Computed values

monolayer of MoS2, then modified (S replaced by 2 O: 8.6 per nm²), recoil ejection of MoO from the surface, kick away from the surface along its normal, on MoO as a whole incl. bridging ligands, 3 Mo-S, 3 Mo-O and 1 O-Mo anchoring bonds, Mo 3.35 Å below the topmost atom, 1.40 nm² cell, 0 K by r²SCAN molecular dynamics (remark: not checked against measurements) => outward kinetic energy left to the MoO2 once it has escaped (estimated after a recoil of 11.96 eV) 0.23 eV, outward kinetic energy left to the MoO2 once it has escaped (estimated after a recoil of 12.62 eV) 0.87 eV, outward kinetic energy left to the MoO2 once it has escaped (estimated after a recoil of 18.58 eV) 6.31 eV